First-principles data

## monoclinic ZrO2 (P21/c), Ni on Zr's site, net spin 2 μB at charge -2 and 1 μB at charge -3
HSE06 hybrid DFT results
remark: the carrier changes its orbital on the way; one vibration describes it poorly; such barriers missed their lab check, and real ones can be far lower
classical electron capture barrier at charge -2 from the configuration coordinate diagram: 0.45 eV

## zinc monoxide, carbon-for-oxygen substitution, spin magnetic moments of 2 and 1 μB in charge states 0 and -1, respectively
HISS results
remark: the carrier changes its orbital on the way; such barriers missed their lab check, and real ones can be far lower
classical electron capture barrier at charge 0 from the configuration coordinate diagram: 0.01 eV
Marcus barrier for conduction-band electron capture by the 0 charge state: 0.01 eV
non-radiative hole-capture barrier by Marcus theory, starting from charge state -1: 1.15 eV

## α-aluminum(III) oxide (R-3c, rhombohedral), pair made of an oxygen-site vacancy and an yttrium-for-aluminum substitution, spin magnetic moments of 1 and 0 μB in charge states -1 and -2, respectively
r2SCAN meta-GGA results
remark: the spin is unsure; a lower electronic state was found; such barriers missed their lab check, and real ones can be far lower
classical electron capture barrier at charge -1 from the configuration coordinate diagram: 0.28 eV
Marcus barrier for conduction-band electron capture by the -1 charge state: 0.28 eV

## ordered Hf0.5Zr0.5O2 (Pc, monoclinic), carbon-for-oxygen substitution, at an O site coordinated by 1 Hf and 2 Zr (mean distance 2.11 Å), magnetic moment 1 μB in charge state +1 and 0 μB in charge state 0, metastable configuration in charge state +1
r2SCAN meta-GGA results
remark: one charge is never the lowest (negative U); the host also self-traps holes; such barriers missed their lab check, and real ones can be far lower
hole capture barrier Eb (classical, CCD, initial charge state q = 0): 0.35 eV
non-radiative hole-capture barrier by Marcus theory, starting from charge state 0: 0.37 eV

## zircon-type hafnium(IV) silicate, tin-for-hafnium substitution, spin magnetic moments of 1 and 0 μB in charge states +1 and 0, respectively
HSE06 hybrid DFT results
remark: from an extrapolated curve; such barriers missed their lab check, and real ones can be far lower
hole capture barrier Eb (classical, CCD, initial charge state q = 0): 0.29 eV
non-radiative hole-capture barrier by Marcus theory, starting from charge state 0: 0.31 eV

## indium gallium zinc oxide (P2/m, monoclinic), pair made of a gallium-site vacancy and a tin-for-gallium substitution, cation-ordered cell, M = 2 μB at charge 0, M = 1 μB at charge -1
HSE06 hybrid DFT results
remark: one charge is never the lowest (negative U); the spin is unsure; the carrier changes its orbital on the way; from an extrapolated curve; such barriers missed their lab check, and real ones can be far lower
classical electron capture barrier at charge 0 from the configuration coordinate diagram: 0.11 eV
hole capture barrier Eb (classical, CCD, initial charge state q = -1): 0.04 eV

## red copper oxide (Pn-3m, cubic), hydrogen interstitial, spin-polarized, total moment 1 μB at charge state 0 and 0 μB at charge state -1, not the lowest-energy structure but a metastable one at charge state 0
HSE06 hybrid DFT results
remark: one vibration describes it poorly; from an extrapolated curve; such barriers missed their lab check, and real ones can be far lower
hole capture barrier Eb (classical, CCD, initial charge state q = -1): 1.35 eV

## beta-trisilicon tetranitride, pair made of a nitrogen-site vacancy and a carbon-for-nitrogen substitution, N sites with 3 Si ligands, mean bond length 1.73 Å, and 3 Si ligands, mean bond length 1.74 Å, net spin moment 1 μB when the charge is -1 and 0 μB when it is -2, metastable geometry at charge -2
r2SCAN meta-GGA results
remark: the pair isn't bound at some charges; such barriers missed their lab check, and real ones can be far lower
classical electron capture barrier at charge -1 from the configuration coordinate diagram: 0.13 eV
Marcus barrier for conduction-band electron capture by the -1 charge state: 0.08 eV
non-radiative hole-capture barrier by Marcus theory, starting from charge state -2: 1.20 eV

## β-gallium sesquioxide (C2/m, monoclinic), pair made of a hydrogen interstitial and a gallium-site vacancy, Ga site with O coordination number 4 and average bond distance 1.84 Å, supercell moment 1 μB for charge -1, 0 μB for charge -2, metastable atomic arrangement for charge -2
HSE06 hybrid DFT results
remark: the host also self-traps holes; from an extrapolated curve; such barriers missed their lab check, and real ones can be far lower
hole capture barrier Eb (classical, CCD, initial charge state q = -2): 0.24 eV

## hexagonal lanthanum sesquioxide, chromium-for-lanthanum substitution, spin magnetic moments of 1 and 0 μB in charge states +4 and +3, respectively
HSE06 hybrid DFT results
remark: an unsure charge correction; the host also self-traps holes; such barriers missed their lab check, and real ones can be far lower
hole capture barrier Eb (classical, CCD, initial charge state q = +3): 0.13 eV

## gallium mononitride, pair made of interstitial nitrogen and a hydrogen interstitial, spin magnetic moments of 1 and 0 μB in charge states +1 and 0, respectively
HSE06 hybrid DFT results
remark: such barriers missed their lab check, and real ones can be far lower
classical electron capture barrier at charge +1 from the configuration coordinate diagram: 0.21 eV
Marcus barrier for conduction-band electron capture by the +1 charge state: 0.10 eV
hole capture barrier Eb (classical, CCD, initial charge state q = 0): 0.16 eV
non-radiative hole-capture barrier by Marcus theory, starting from charge state 0: 0.20 eV

## aluminium nitride, potassium-for-aluminum substitution, spin magnetic moments of 1 and 0 μB in charge states -1 and -2, respectively
HISS results
remark: such barriers missed their lab check, and real ones can be far lower
classical electron capture barrier at charge -1 from the configuration coordinate diagram: 2.20 eV
Marcus barrier for conduction-band electron capture by the -1 charge state: 2.26 eV
non-radiative hole-capture barrier by Marcus theory, starting from charge state -2: 0.74 eV

## elemental silicon, pair made of an oxygen interstitial and substitutional gold, spin magnetic moments of 0 and 1 μB in charge states +1 and 0, respectively
r2SCAN meta-GGA results
remark: from an extrapolated curve; such barriers missed their lab check, and real ones can be far lower
classical electron capture barrier at charge +1 from the configuration coordinate diagram: 0.95 eV

## bixbyite diindium trioxide, pair made of a hydrogen interstitial and a nitrogen-for-oxygen substitution, spin-polarized, total moment 1 μB at charge state +1 and 0 μB at charge state 0, not the lowest-energy structure but a metastable one at charge state +1
r2SCAN meta-GGA results
remark: one charge is never the lowest (negative U); such barriers missed their lab check, and real ones can be far lower
classical electron capture barrier at charge +1 from the configuration coordinate diagram: 0.12 eV

## α-quartz germanium(IV) oxide, germanium-site vacancy, spin-polarized, total moment 0 μB at charge state 0 and 1 μB at charge state -1, not the lowest-energy structure but a metastable one at charge state 0
r2SCAN meta-GGA results
remark: a lower electronic state was found; it has rearranged away from the named sites; one charge is never the lowest (negative U); one vibration describes it poorly; such barriers missed their lab check, and real ones can be far lower
hole capture barrier Eb (classical, CCD, initial charge state q = -1): 0.02 eV

## monoclinic hafnium(IV) oxide (P2_1/c, monoclinic), pair made of a zirconium-for-hafnium substitution and a lanthanum-for-hafnium substitution, spin magnetic moments of 3 and 2 μB in charge states +2 and +1, respectively
DD-r²SCAN results
remark: the host also self-traps holes; from an extrapolated curve; such barriers missed their lab check, and real ones can be far lower
hole capture barrier Eb (classical, CCD, initial charge state q = +1): 0.04 eV
non-radiative hole-capture barrier by Marcus theory, starting from charge state +1: 0.05 eV

## 3C-carborundum, carbon-site vacancy, spin magnetic moments of 0 and 1 μB in charge states +2 and +1, respectively
HISS results
remark: the carrier changes its orbital on the way; from an extrapolated curve; such barriers missed their lab check, and real ones can be far lower
classical electron capture barrier at charge +2 from the configuration coordinate diagram: 0.00 eV

## sinoite (disilicon dinitride oxide), chromium-for-silicon substitution, spin magnetic moments of 3 and 4 μB in charge states -3 and -4, respectively
HSE06 hybrid DFT results
remark: one charge is never the lowest (negative U); the same atoms are lower as another defect; the spin is unsure; an unsure charge correction; such barriers missed their lab check, and real ones can be far lower
classical electron capture barrier at charge -3 from the configuration coordinate diagram: 0.04 eV
Marcus barrier for conduction-band electron capture by the -3 charge state: 0.05 eV

## rutile (titanium(IV) oxide), tantalum-for-titanium substitution, spin magnetic moments of 0 and 1 μB in charge states +1 and 0, respectively
HSE06 hybrid DFT results
remark: depends on the cell's size; the host also self-traps holes; such barriers missed their lab check, and real ones can be far lower
hole capture barrier Eb (classical, CCD, initial charge state q = 0): 1.42 eV
non-radiative hole-capture barrier by Marcus theory, starting from charge state 0: 2.10 eV

## α-quartz SiO2 (P3221), Tc on Si's site, net spin 3 μB at charge -2 and 4 μB at charge -3, in a metastable form at charge -2
HSE06 hybrid DFT results
remark: an unsure charge correction; such barriers missed their lab check, and real ones can be far lower
classical electron capture barrier at charge -2 from the configuration coordinate diagram: 0.14 eV
Marcus barrier for conduction-band electron capture by the -2 charge state: 0.14 eV

## rutile SnO2 (P42/mnm), Ag on Sn's site, net spin 2 μB at charge -1 and 1 μB at charge -2
r2SCAN meta-GGA results
remark: one charge would lose its carrier to a band; such barriers missed their lab check, and real ones can be far lower
classical electron capture barrier at charge -1 from the configuration coordinate diagram: 0.48 eV
hole capture barrier Eb (classical, CCD, initial charge state q = -2): 0.85 eV

## diamond (carbon), substitutional sodium, spin magnetic moments of 1 and 0 μB in charge states -2 and -3, respectively
HSE06 hybrid DFT results
remark: an unsure charge correction; such barriers missed their lab check, and real ones can be far lower
classical electron capture barrier at charge -2 from the configuration coordinate diagram: 0.93 eV
Marcus barrier for conduction-band electron capture by the -2 charge state: 0.35 eV

## 2H-tungsten(IV) selenide (P6_3/mmc, hexagonal), selenium-site vacancy, spin magnetic moments of 0 and 1 μB in charge states 0 and -1, respectively
HISS results
remark: from an extrapolated curve; such barriers missed their lab check, and real ones can be far lower
classical electron capture barrier at charge 0 from the configuration coordinate diagram: 0.23 eV

## germanium, arsenic–vacancy pair (E center), spin magnetic moments of 1 and 0 μB in charge states 0 and -1, respectively
DD-r²SCAN results
remark: the spin is unsure; depends on the cell's size; from an extrapolated curve; such barriers missed their lab check, and real ones can be far lower
hole capture barrier Eb (classical, CCD, initial charge state q = -1): 0.14 eV